MgAgZn2 in #119, neutral Zn vacancy (V(Zn)) (site 1 of 2), pure-element reservoirs, 32-atom supercell | r²SCAN | formation energy E_f 0.8 eV
Ba2CuGa7 in #99, neutral Ba vacancy (V(Ba)) (next to 4 Cu and 12 Ga), pure-element reservoirs, 30-atom supercell | r2SCAN+SOC (remark: doubtful: it includes the strain energy of another functional's geometry) | formation energy E_f 3.5 eV
RbKSe5 in Cm, neutral K vacancy, 28-atom cell, from the pure elements | PBEsol | formation energy E_f 2.7 eV
CaGe2P2 in #166, neutral interstitial Ar (Ar(i)), pure-element reservoirs, 35-atom supercell | LDA (remark: doubtful: it includes the strain energy of another functional's geometry) | formation energy E_f 4.6 eV
BaTi4O6 in #123, neutral Ti vacancy (V(Ti)) (4-fold site), pure-element reservoirs, 33-atom supercell | PBEsol | formation energy E_f 3.2 eV
ordered Cu3In0.5Ga0.5 in #187, neutral Cu vacancy (V(Cu)) (site 2 of 2), pure-element reservoirs, 24-atom supercell | r2SCAN+SOC (remark: doubtful: it includes the strain energy of another functional's geometry) | formation energy E_f 0.6 eV
MgSn4ZnO6, neutral Zn-on-Sn antisite (site 2 of 4) in a sheet, 36-atom cell, from the pure elements | r²SCAN | formation energy E_f 0.3 eV
K2NaTlI4 in #10, neutral interstitial O (O(i)), pure-element reservoirs, 32-atom supercell | r2SCAN+D3(BJ)-ATM (remark: doubtful: it includes the strain energy of another functional's geometry) | formation energy E_f 0.4 eV
Au3Cu7Ga4 in #2, neutral Ga vacancy (V(Ga)) (next to 3 Au and 7 Cu), pure-element reservoirs, 28-atom supercell | r²SCAN | formation energy E_f 1.0 eV
Sn3GeSi10 in R3m, neutral Si vacancy (site 7 of 10), 42-atom cell, from the pure elements | PET-OMat-S (machine-learned potential) (remark: doubtful: a label or description may not fit the structure that was computed) | formation energy E_f 0.9 eV
Pb5SSe3Te in #8, neutral Pb vacancy (V(Pb)) (next to 2 S, 3 Se and 1 Te), pure-element reservoirs, 30-atom supercell | PET-OMat-S (machine-learned potential) | formation energy E_f 1.7 eV
SnGe2SiO8 in #65, neutral Ge vacancy (V(Ge)), pure-element reservoirs, 24-atom supercell | SevenNet-l3i5 (machine-learned potential) | formation energy E_f 10.3 eV
BaMg2Ag4 in #139, neutral Ba vacancy (V(Ba)), pure-element reservoirs, 28-atom supercell | AM05 (remark: doubtful: it includes the strain energy of another functional's geometry) | formation energy E_f 3.3 eV
Ba2ZrPdO6 in #225, neutral Zr vacancy (V(Zr)), pure-element reservoirs, 40-atom supercell | vdW-DF2 (remark: doubtful: it includes the strain energy of another functional's geometry) | formation energy E_f 13.5 eV
Pt12PdIn3 in #123, neutral antisite Pd on the In sublattice (Pd(In)) (site 2 of 2), pure-element reservoirs, 32-atom supercell | PET-OMat-S (machine-learned potential) | formation energy E_f 1.4 eV
CdO in #223, neutral O vacancy (V(O)), supercell of 24 atoms, under cadmium-rich conditions | SevenNet-l3i5 (machine-learned potential) | formation energy E_f 0.8 eV
Mn2Fe5Ni3 in #10, neutral Ni vacancy (V(Ni)) (next to 8 Fe and 4 Ni), pure-element reservoirs, 40-atom supercell | BEEF-vdW (remark: doubtful: it includes the strain energy of another functional's geometry) | formation energy E_f 2.0 eV
Cd7S3SeTe3 in R3m, neutral Cd vacancy (site 7 of 7), 42-atom cell, from the pure elements | r2SCAN+D3(BJ) (remark: doubtful: it includes the strain energy of another functional's geometry) | formation energy E_f 3.9 eV
YScCu in #157, neutral Y vacancy (V(Y)), pure-element reservoirs, 27-atom supercell | BEEF-vdW (remark: doubtful: it includes the strain energy of another functional's geometry) | formation energy E_f 2.6 eV
Pb3SnSe2Te2 in #99, neutral antisite Sn on the Pb sublattice (Sn(Pb)) (site 2 of 3), pure-element reservoirs, 32-atom supercell | TM (remark: doubtful: it includes the strain energy of another functional's geometry) | formation energy E_f 0.3 eV
Zr7CN6 in C2/m, neutral N vacancy (site 1 of 3), 42-atom cell, from the pure elements | PBEsol | formation energy E_f 3.3 eV
InGa6P7 in Imm2, neutral P interstitial, 28-atom cell, from the pure elements | WC (remark: doubtful: it includes the strain energy of another functional's geometry) | formation energy E_f 3.2 eV
Mn2Pd7Sn3 in I4/mmm, neutral Pd vacancy (next to 8 Pd and 6 Sn), 24-atom cell, from the pure elements | PET-OMat-S (machine-learned potential) (remark: doubtful: it relaxed to a cell whose proportions differ from the given one's by over 8%) | formation energy E_f 1.0 eV
RbNaAgSb in P21/m, neutral Ag-on-Sb antisite, 32-atom cell, from the pure elements | SevenNet-l3i5+D3(BJ) (machine-learned potential) | formation energy E_f 1.8 eV
LaHf2Zn9 in R-3m, neutral Zn vacancy (site 2 of 3), 36-atom cell, from the pure elements | r2SCAN+D3(BJ)-ATM | formation energy E_f 0.8 eV
TiTaB3 in #63, neutral B vacancy (V(B)) (site 3 of 3), pure-element reservoirs, 50-atom supercell | r2SCAN+SOC (remark: doubtful: it includes the strain energy of another functional's geometry) | formation energy E_f 3.0 eV
CeNi2P2 in #139, neutral Ce vacancy (V(Ce)), pure-element reservoirs, 25-atom supercell | r²SCAN | formation energy E_f 3.9 eV
YCu2Ga2 in #139, neutral antisite Y on the Ga sublattice (Y(Ga)), pure-element reservoirs, 25-atom supercell | TM (remark: doubtful: it includes the strain energy of another functional's geometry) | formation energy E_f 2.0 eV
Ta3NbV2C3 in #8, neutral vanadium self-interstitial, pure-element reservoirs, 27-atom supercell | r²SCAN | formation energy E_f 4.2 eV
In4Ga2AlP7 in Cm, neutral Al-on-P antisite (site 3 of 7), 42-atom cell, from the pure elements | vdW-DF-cx (remark: doubtful: it includes the strain energy of another functional's geometry) | formation energy E_f 2.8 eV
Ru2CoCu in #187, neutral antisite Co on the Cu sublattice (Co(Cu)), pure-element reservoirs, 36-atom supercell | MACE-MPA-0 (machine-learned potential) | formation energy E_f 0.0 eV
W3Pt11 in #6, neutral Pt vacancy (V(Pt)) (site 2 of 6), supercell of 28 atoms, under platinum-rich conditions | PET-MAD-S 1.6 (machine-learned potential) | formation energy E_f 1.8 eV